{"compound": "a free-standing (001) film of 5 cation layers cut from antipolar orthorhombic (Pbca) ZrO2", "system": "indexed on a 10.1 × 5.3 × 5.1 Å cell, bare", "method": "r2SCAN+rVV10", "remark": "not checked against measurements", "ECoN in cation layer 1 from the surface (mean of both sides)": 5.0, "ECoN in cation layer 2 from the surface (mean of both sides)": 6.7, "ECoN in cation layer 3 from the surface (mean of both sides)": 6.8}
{"compound": "initially clean TiN(100) with 8.4 nm⁻² N exchanged for O", "system": "removal of one surface atom as NO(g), lateral cell area of 0.71 nm²", "method": "rev-vdW-DF2//r2SCAN+rVV10", "remark": "not checked against measurements; an upper bound", "removal energy at the easiest site found, with any ligands taken from the surface [eV]": 9.46}
{"compound": "A-lanthanum(III) oxide", "system": "Li at an interstitial site", "method": "HSE", "remark": "a lower state may be missing; a less sure level; may be too shallow; r2SCAN misplaces the host's 4f levels; the carriers may be the host's own; the host's gap may be too narrow; this method missed its lab check", "(1+/0) CTL above the VBM [eV]": 4.81, "(1+/0) CTL below the CBM [eV]": 0.47}
{"compound": "amorphous SiO2 with 4.1 Si-CH3 per nm²", "system": "C atom (in CH2O2; bonded to H and 2 O, and to C of the surface) of reacted HCOOH (turned into C2H5O2 (with CH3 from the slab, on Si)), coverage 0.69 per nm²", "method": "r2SCAN ΔSCF on r2SCAN+rVV10 geometries", "remark": "not checked against measurements; one small patch, and a learned potential made the glass; other products may be lower", "shift in carbon 1s binding energy from that of carbon bonded to H and 2 O in HCOOH vapour [eV]": -2.47, "initial-state part of the C 1s shift (relative to C bonded to H and 2 O in gaseous HCOOH) [eV]": -0.79, "final-state (screening) part of the C 1s shift (relative to C bonded to H and 2 O in gaseous HCOOH) [eV]": -1.68}
{"compound": "Al₃Ir", "space_group": "P6₃/mmc", "method": "r2SCAN + spin-orbit coupling", "remark": "not checked against measurements; the lattice has imaginary phonons at 295 K in one or more functionals", "Fermi surface area (both spin channels included) [Å⁻²]": 10.9, "⟨v_F⟩ [×10⁵ m/s]": 6.16, "Fermi-level DOS per atom [states/(eV atom)]": 0.233}
{"compound": "gaseous MoCp2(OH)2⁻", "system": "rearranged, anion of: bis(cyclopentadienyl)dihydroxomolybdenum", "method": "ωB97M-V//ωB97X-D3(BJ)", "remark": "a ground state's spin is unsure", "multiplicity of the electronic ground state": 4}
{"compound": "InAl7N8", "space_group": "Cm", "system": "Ti on In's site, an ordered alloy", "method": "HSE", "remark": "this method missed its lab check on levels", "ZPL energy for hole capture by the 0 charge state [eV]": 3.57, "structural relaxation energy after a defect of charge 0 captures a hole [eV]": 0.85, "average vibrational quantum for hole capture by a center of charge 0 [meV]": 89, "Huang–Rhys factor (lower bound) for hole capture in the 0 charge state": 9.5, "classical hole capture barrier from the configuration coordinate diagram (initial charge 0) [eV]": 2.19, "free-to-bound emission peak (radiative hole capture, initial q = 0) [eV]": 2.72}
{"compound": "alpha-Al2O3", "space_group": "R-3c", "system": "F on O's site next to a vacancy of Al, in its lowest form at each charge", "method": "HSEsol", "remark": "not checked against measurements", "lowest eigenvalue of the elastic dipole tensor in charge state -2, with the Fermi level at the VBM (positive for lattice expansion) [eV]": 0.4, "second-largest principal value of the elastic dipole tensor P_ij at q = -2 with the Fermi level at the valence band edge (positive sign for expansion) [eV]": 9.5, "largest eigenvalue of the defect force-dipole tensor at charge -2, with the Fermi level at the valence band edge (positive when the defect expands the lattice) [eV]": 11.1}
{"compound": "bare MgO(100)", "system": "surface Mg atom (bonded to 5 O, and to Cl of the adsorbate; 0.1 Å above the adsorbate-free surface's top heavy atom; one of 3 alike) beside intact adsorbed BCl3, coverage 0.71 per nm²", "method": "PBEsol ΔSCF on r2SCAN+rVV10 geometries", "remark": "its lab check passed, but had no case like this; a bond of the surface opens", "Mg 2p3/2 CLS relative to the substrate component [eV]": 0.91}
{"compound": "RP Ba₃Hf₂O₇", "system": "cell and ions fully relaxed at 0 GPa, I4/mmm, Ruddlesden-Popper prototype axes ordered a ≤ b", "method": "PBEsol on r2SCAN+rVV10 geometries", "remark": "not checked against measurements", "mean O Born charge Z* parallel to a [e]": -2.78, "mean Born effective charge Z*_bb of O [e]": -2.78, "average Born effective charge of O along the c axis [e]": -2.78}
{"compound": "splitting of MoO(CH₃)Cl₂* into co-products MoOCl₂* and CH₃* on the (110) face of molybdenum", "method": "harmonic transition-state theory on r2SCAN+rVV10//rev-vdW-DF2", "remark": "the same calculation in rev-vdW-DF2 missed its lab check on barriers; the barrier may be far too high, as the path may not begin at the reactant's lowest pose; further bonds break past the saddle", "log10 of the backward rate constant in site⁻¹ s⁻¹ at 300 °C and unit coverages": 5.9}
{"compound": "the gas-phase ligand exchange Rh(acac)3 + BH3 → RhH(acac)2 + BH2OC(CH3)(CHC(CH3)(O))", "system": "acac: acetylacetonate", "method": "ωB97X-D3(BJ)", "TS entropy at 298 K and 1 bar relative to separated reactants (singlet pathway, step 1 of 2) [J/(mol K)]": -149.7, "ZPE correction to the TS enthalpy relative to the isolated reactants (singlet surface, step 1 of 2) [kJ mol⁻¹]": 12.9}
{"compound": "the gas-phase dissociative ionization e⁻ + RuI2(CO)2 → RuI2(CO)⁺ + CO + 2 e⁻", "method": "ωB97M-V//ωB97X-D3(BJ)", "remark": "not checked against measurements; a ground state's spin is unsure", "thermochemical onset at 0 K [eV]": 10.29}
{"compound": "an adlayer of atomic Cl on Si-terminated NbSi2(10-12)", "system": "1.53 nm² cell", "method": "rev-vdW-DF2", "remark": "not checked against measurements; the surface itself rearranges", "E_f per adsorbate at 6.5 nm⁻² (average, referenced to Cl₂(g)) [eV]": -2.17, "E_f per adsorbate at 7.8 nm⁻² (average, referenced to Cl₂(g)) [eV]": -2.02, "E_f per adsorbate at 9.1 nm⁻² (average, referenced to Cl₂(g)) [eV]": -1.93, "E_f per adsorbate at 11.1 nm⁻² (average, referenced to Cl₂(g)) [eV]": -1.78}
{"compound": "CH₃CH(CH₃)NCCH₂_ads → CH₃C(CH₃)NCCH₂_ads + H_ads on silicon-terminated NiSi₂(111)", "method": "r2SCAN+rVV10//rev-vdW-DF2", "remark": "not checked against measurements", "reaction energy for separately adsorbed reactants and products [eV]": 0.42}
{"compound": "hexagonal germanium oxide", "system": "C at an interstitial site", "method": "HSE", "remark": "a lower state may be missing; the host's gap may be too narrow; not converged with the cell's size; this method missed its lab check", "(4+/2+) CTL above the VBM [eV]": 2.18, "(4+/2+) CTL below the CBM [eV]": 3.67}
{"compound": "LuAuAl", "space_group": "P6̄2m", "system": "geometry optimized at the r²SCAN level", "method": "LAK + Boltzmann transport with a constant mean free path", "remark": "the same calculation in r2SCAN missed its lab check; so anisotropic that a polycrystal's value can lie far from the mean", "apparent carrier concentration from the magnitude of the mean Hall coefficient at 295 K [×10²² cm⁻³]": 1.46, "Hall mobility at 295 K divided by the mean free path in nm [cm² V⁻¹ s⁻¹]": 2.67}
{"compound": "threefold-coordinated Si atom with one dangling bond and three Si neighbours, near the interface between HfSiO₄ and Si(001)", "system": "0.6 Å into the Si from interface 1, the upper (001) face of Si against HfSiO4, total charge 0, reaction: Si• + H2O → Si-OH + H", "method": "r2SCAN + harmonic transition-state theory", "remark": "one path at one site in one model; the released atom ends up bonded, not free; an end point may not be fully relaxed; more than one step, with one saddle converged; the path dips below its end; the products have a lower arrangement; only H's modes are counted; no tunnelling; not checked against measurements", "kinetic isotope effect on the reverse rate constant, k_H/k_D, at 125 °C": 1.8, "kinetic isotope effect on the reverse rate constant, k_H/k_D, at 400 °C": 1.6}
{"compound": "bare Cu(111) vs. methylated a-SiO₂ as a SiOCH model (2.8 nm⁻² Si-CH₃, 1.4 nm⁻² OH)", "system": "initial uptake of SiH2I2 after the inhibitor (dimethylamino)trimethylsilane (100 Pa; a full layer wherever it stays), precursor supplied at 10 Pa", "method": "transition-state theory on rev-vdW-DF2//r2SCAN+rVV10 (no better than guessing on published processes)", "remark": "this method missed its lab check on sticking probabilities; first steps on ideal surfaces, not a film's selectivity; one patch of a glass that a learned potential made; the slab may have a lower form; this approach missed its lab check on selectivity; uptake on Cu(111) may be too high; uptake on SiOCH may be too low", "log10 of the Cu(111)/SiOCH uptake rate ratio at 250 °C": 14.0, "log10 of the Cu(111)/SiOCH uptake rate ratio at 400 °C": 12.0, "log10 of the Cu(111)/SiOCH uptake rate ratio at 550 °C": 10.6}
{"compound": "monoclinic hafnium dioxide", "system": "Y-on-Hf substitution, charge 0, spin 1/2, about C1 symmetry, nucleus: O with 3 Hf at 2.05 to 2.16 Å, 2.62 Å from the atom with the most spin", "method": "HSE", "remark": "a lower, rearranged state exists", "a_iso(¹⁷O) [MHz]": -14.8, "¹⁷O axial hyperfine parameter b with A∥ = a + 2b [MHz]": -14.6, "¹⁷O nuclear quadrupole coupling e²Qq/h [MHz]": -1.28, "nuclear quadrupole coupling asymmetry η": 0.79, "integrated spin magnetization in the atom's Voronoi volume [electrons]": 0.085, "l = 0 projected spin population in the atom's PAW sphere [electrons]": 0.002}
{"compound": "Ti-doped monoclinic HfO₂ (P21/c) with 3.12% of cation sites substituted", "system": "0 GPa, Hf₃₁TiO₆₄ quasirandom supercell, single configuration", "method": "HSE", "ε_r^S (static, mean)": 17.7, "lowest principal static κ at fixed strain": 14.7, "intermediate principal value of the clamped static dielectric tensor": 18.1, "highest principal component of the static clamped-strain permittivity": 20.3}
{"compound": "InGaZnO₄ in a low-density amorphous state at 5.24 g/cm³", "system": "O atom (bonded to 2 In and 2 Zn; 3.72 Å from the defect) at interstitial H (charge -1; as a hydroxyl; nearest metals Ga at 2.5 Å, Zn at 2.5 Å, In at 2.7 Å, Zn at 3.0 Å and In at 3.1 Å)", "method": "r²SCAN", "remark": "such values missed their lab check; a learned potential made the glass; it may ionize in a larger cell; metals trap two of the electrons, and in HSE06 such forms are almost never as stable as charge +1; includes a lasting rearrangement of the glass", "electric quadrupole coupling constant C_Q of the O-17 nucleus [MHz]": -1.82, "asymmetry parameter of the nuclear quadrupole interaction": 0.40}
{"compound": "reaction RuCp2* → Ru(Cp)* + (Cp)* on Ru/Si-terminated CsCl-type RuSi(110)", "method": "harmonic transition-state theory on r2SCAN+rVV10//rev-vdW-DF2", "remark": "the same calculation in rev-vdW-DF2 missed its lab check on barriers; the saddle is mainly another motion than the bond's breaking", "log10 of the forward rate constant in s⁻¹ at 200 °C": -10.0, "log10 of the forward rate constant in s⁻¹ at 300 °C": -6.0, "log10 of the forward rate constant in s⁻¹ at 400 °C": -3.2, "log10 of the backward rate constant in site⁻¹ s⁻¹ at 300 °C and unit coverages": -13.6, "log10 of the reaction probability per gas-surface collision at 300 °C": -16.0}
{"compound": "the gas-phase ligand exchange Pt(MeCp)(CH3)3 + Al(CH3)3 → Pt(CH3)4 + Al(MeCp)(CH3)2", "method": "ωB97M-V//ωB97X-D3(BJ)", "remark": "not checked against measurements", "ΔH of reaction at 298 K [kJ mol⁻¹]": 132.3, "ΔG_r at 1 bar and 100 °C [kJ mol⁻¹]": 129.8, "ΔG_r at 1 bar and 200 °C [kJ mol⁻¹]": 128.5, "ΔG_r at 1 bar and 300 °C [kJ mol⁻¹]": 127.1, "ΔG_r at 1 bar and 400 °C [kJ mol⁻¹]": 125.5}
{"compound": "aluminum and tantalum co-doped tetragonal-phase Hf₀.₅Zr₀.₅O₂ (P42/nmc), at 6.25% and 6.25% of cation sites, respectively", "system": "0 GPa, Hf₁₄Zr₁₄Al₂Ta₂O₆₄ quasirandom supercell, single configuration", "method": "r2SCAN+rVV10", "remark": "not checked against measurements; the tetragonal cell is distorted, and is tetragonal only on average", "one third of the trace of the optical dielectric tensor": 4.81}
{"compound": "Ta(CH₃)₃Cl₂ on the Si-terminated (101̄2) surface of TaSi₂", "method": "optB88-vdW//rev-vdW-DF2", "remark": "the same calculation in rev-vdW-DF2 missed its lab check on binding energies", "harmonic free energy of adsorption at 10 Pa and 200 °C [eV]": 0.68, "harmonic free energy of adsorption at 10 Pa and 300 °C [eV]": 1.03, "harmonic free energy of adsorption at 10 Pa and 400 °C [eV]": 1.39}
{"compound": "gas-phase dissociation Rh(MeCp)(C2H4)2⁺ → Rh(MeCp)(C2H4)⁺ + C2H4", "method": "ωB97M-V//ωB97X-D3(BJ)", "remark": "not checked against measurements", "dissociation energy at 0 K [eV]": 1.37}
{"compound": "Lu-substituted m-phase Hf₀.₅Zr₀.₅O₂ (P21/c) with a Lu cation fraction of 6.25% and a compensating O-vacancy fraction of 1.56%", "system": "polar-phase (001) in-plane lattice, ε_∥ = -2%, this phase in its lowest-energy epitaxial orientation, single quasirandom Hf₁₅Zr₁₅Lu₂O₆₃ supercell", "method": "r²SCAN", "remark": "not checked against measurements", "smallest of the three pseudocubic lattice parameters [angstrom]": 4.960, "intermediate axis length of the pseudocubic unit cell [angstrom]": 5.166, "long-axis lattice parameter of the pseudocubic cell [angstrom]": 5.398}
{"compound": "ferroelectric LiNbO3", "space_group": "R3c", "system": "Cu on Li's site", "method": "r2SCAN with HSE06 band edges", "remark": "a further charge may be stable; this method missed its lab check", "lowest stable net charge [e]": 0.00}
{"compound": "2H-WS2 (P63/mmc) with Cl on 6.25% of the S sites (2.3×10²¹ cm⁻³)", "system": "bulk layered crystal, periodic array of neutral dopants, at the undoped r2SCAN+rVV10 lattice, no spin-orbit coupling", "method": "TASK on r2SCAN+rVV10 geometries", "remark": "not checked against measurements; its carriers are neither clearly free nor bound; the conduction band edge is ill-defined", "shift on doping of the fourth-lowest level into which the conduction band edge splits [eV]": 0.095, "spectral weight of the fourth-lowest level into which the conduction band edge splits [%]": 9}
{"compound": "non-crystalline Si₃N₄", "system": "reaction Si-N + H2S → Si-SH + H-N of one molecule with one Si-N bond, one representative site, d(Si–N) = 1.65 Å, ∠Si–N–Si = 129°, attacked Si bound to 4 N, leaving N to 2 Si", "method": "rev-vdW-DF2 on r2SCAN+rVV10 geometries", "remark": "the same calculation in r2SCAN+rVV10 missed its lab check on reaction energies; a learned potential made the glass; other bonds change too; the attacked bond doesn't fully break", "energy of reaction from the separated gas molecule and glass, negative when energetically favored [eV]": 2.43}
{"compound": "aqueous cleavage of the Si-H bond of Si-H on the dimer of a nine-atom cage cut from Si(100) and capped with H (a cluster model of silicon) by water", "system": "associative route in pure H₂O, 3 explicit waters in addition to the reactants", "method": "ωB97M-V/C-PCM//B3LYP-D4", "remark": "this method missed its lab check", "Gibbs free energy of association of the separated reactants into the reactant complex at 25 °C [kJ mol⁻¹]": 27.1, "free energy ΔG of the reaction intermediate referenced to infinitely separated reactants (adduct, 25 °C) [kJ mol⁻¹]": 129.9, "G_TS2 − ΣG(isolated reactants) at 25 °C (cleavage of the Si–H bond accompanied by 2 H transfers) [kJ mol⁻¹]": 149.7, "Gibbs free energy change from the separated reactants to the product complex at 25 °C [kJ mol⁻¹]": -20.8}